DFT results

* W3CrPt8 (Fmmm), double counting: fixed, bands: pbesol, kelvin: 600: PBEsol+DMFT at 600 K with a fixed double counting proportion of states on the magnetic ions at the poorer edge of the DMFT band gap, defined as 0 if the gap is absent or set by a broad band 0.00 %
* Ta<sub>2</sub>Fe<sub>3</sub>Ge (No. 194): r2SCAN mean atomic volume 14 A^3/atom
* NbBi<sub>2</sub>Sb (No. 1): r2SCAN+rVV10 magnetic moment per atom 0.0 Bohr magnetons per atom
* ZrIn<sub>2</sub> (No. 141): r2SCAN mass per unit volume 8.02 g/cm3, energy relative to competing phases -13 meV atom⁻¹, atomisation energy per atom 3.90 eV/atom, density of states at the Fermi level 0.32 per eV per atom